DFT results

formula; case; theory; remark; result
gaseous EtSH; name: ethanethiol; B2GP-PLYP-D3(BJ)//ωB97X-D3(BJ); "not checked against measurements; the ion is at best metastable"; "adiabatic electron affinity (the anion is in loosely held pieces) -0.68 eV; anion vertical detachment energy (the anion is in loosely held pieces) 2.35 eV"
gaseous SO2Cl; name: chlorodioxosulfur; CCSD(T)//ωB97X-D3(BJ); -; adiabatic electron affinity 4.16 eV
gaseous Ga(OAc); name: (acetato)gallium; B2GP-PLYP-D3(BJ)//ωB97X-D3(BJ); "not checked against measurements; more diffuse functions might bind the anion more; the ion is at best metastable"; "adiabatic electron affinity -0.02 eV; anion vertical detachment energy 0.15 eV"
gaseous Ta(SH)4; name: tetrakis(sulfanyl)tantalum; B2GP-PLYP-D3(BJ)//ωB97X-D3(BJ); "not checked against measurements; a ground state's spin is unsure"; "adiabatic electron affinity 1.33 eV; anion vertical detachment energy 1.62 eV"
gaseous CF3CF2CHOH; -; ωB97M-V//ωB97X-D3(BJ); not checked against measurements; adiabatic electron affinity (the anion is rearranged) 3.55 eV
gaseous TiS; name: titanium monosulfide; B2GP-PLYP-D3(BJ)//ωB97X-D3(BJ); not checked against measurements; "adiabatic electron affinity 1.23 eV; anion vertical detachment energy 1.30 eV"
gaseous SiClBr3; name: tribromochlorosilane; PBE0-D3(BJ)//ωB97X-D3(BJ); not checked against measurements; "adiabatic electron affinity 1.24 eV; anion vertical detachment energy 2.93 eV"
gaseous OSiMe3; name: trimethylsiloxyl radical; r2SCAN-D4//ωB97X-D3(BJ); this method's mean absolute error is over its lab check's limit; adiabatic electron affinity 2.77 eV
gaseous CF2ClCF2Cl; name: 1,2-dichlorotetrafluoroethane; PBE0-D3(BJ)//ωB97X-D3(BJ); not checked against measurements; "adiabatic electron affinity (the anion is much stretched) 0.85 eV; anion vertical detachment energy (the anion is much stretched) 3.12 eV"
gaseous SiHMeCl; name: chlorohydrido(methyl)silicon; B2GP-PLYP-D3(BJ)//ωB97X-D3(BJ); -; adiabatic electron affinity 1.54 eV
gaseous Al2Cl6; name: aluminium trichloride dimer; ωB97M-V//ωB97X-D3(BJ); not checked against measurements; adiabatic electron affinity (the anion is rearranged) 1.38 eV
gaseous MoO2Cl(NH2); name: amidochlorodioxomolybdenum; CCSD(T)//ωB97X-D3(BJ); "not checked against measurements; a structure keeps a stray imaginary mode"; "adiabatic electron affinity 1.81 eV; anion vertical detachment energy 2.62 eV"